{"formula": "Sn5S2Se3", "sg": "C2/m", "xc": "DFT-PBEsol", "volume [Å³/atom]": 25.1}
{"formula": "CoAu2Ag", "sg": "Pmm2", "case": "under biaxial strain of +1% in the (001) plane", "xc": "DFT-PBE", "volume [Å³/atom]": 16.6}